Calculated properties

TaMo5 (space group P-3m1), (11-20) surface, 6.7 Å film / r2SCAN+SOC / work function: 4.74 eV
rhombohedral Y2InP (space group R-3m, no. 166), (11-20) surface plane, t_film = 3.9 Å / WC / work function: 3.29 eV
hexagonal IrZn2Ge (space group P63/mmc, no. 194), (0001) surface plane, t_film = 12.3 Å / GGA-PBEsol / work function: 3.96 eV
orthorhombic ordered InP0.5Sb0.5 (space group Amm2, no. 38), (1 1 0) surface plane, t_film = 3.6 Å / N12 / work function: 4.18 eV
hexagonal MgPdGa (space group P-62m, no. 189), (10-10) surface plane, t_film = 14.9 Å / SOGGA / work function: 4.24 eV
W6Ag, (110) film, about 8 Å thick ({521} on the underlying cubic axes) / HSE (remark: doubtful: this k-mesh is coarse for a metal) / work function: 3.95 eV
monoclinic VTe3 (space group P21/m, no. 11), 2D sheet, 2-layer / vdW-DF-C09 / work function: 4.75 eV
tetragonal Cr4Al (space group I4/m, no. 87), (1 1 0) surface plane, t_film = 9.0 Å / HSE / work function: 3.92 eV